First-principles data

Within Boltzmann equation in PET-MAD, on a structure that the potential relaxed and DFT didn't, NaAgBeAl2O5 in R3m (temperature: 300) is found to have a mean lattice thermal conductivity at 300 K by the Boltzmann equation in a learned potential of 30.25 W/(m K), a lattice thermal conductivity in its best direction at 300 K by the Boltzmann equation in a learned potential of 40.99 W/(m K), a lattice thermal conductivity in its worst direction at 300 K by the Boltzmann equation in a learned potential of 8.76 W/(m K), a ratio of the best direction's lattice thermal conductivity to the worst's at 300 K by the Boltzmann equation in a learned potential of 4.68, a mean lattice thermal conductivity with one isotope of each element at 300 K by the Boltzmann equation in a learned potential of 31.12 W/(m K) and a mean width of the phonons, as a share of their frequency, at 300 K by the Boltzmann equation in a learned potential of 0.79 %.

Measurements on AlAs (F-43m) find an ionisation energy of 6 eV. the wurtzite AlAs(10-10) surface in P6_3mc was studied in DFT (r2SCAN), where its ionization energy equals 5.59 eV.

CaBeB2O5 in C2 was studied in DFT (r2SCAN) (remark: without LO-TO splitting), where its highest zone-center phonon frequency equals 1428 cm-1.

Si2ON2 in Imm2 (temperature: 300) was studied in Boltzmann equation in the hybrid HSE06, where its mean lattice thermal conductivity at 300 K by the Boltzmann equation in HSE06 equals 91.72 W/(m K), its lattice thermal conductivity in HSE06 at 300 K in the worst direction equals 75.2 W/(m K), its ratio of the best direction's lattice thermal conductivity to the worst's at 300 K by the Boltzmann equation in HSE06 equals 1.65, its mean width of the phonons, as a share of their frequency, at 300 K by the Boltzmann equation in HSE06 equals 0.43 % and its share of the lattice thermal conductivity that is tunnelling between modes at 300 K by the Boltzmann equation in HSE06 equals 0.19 %.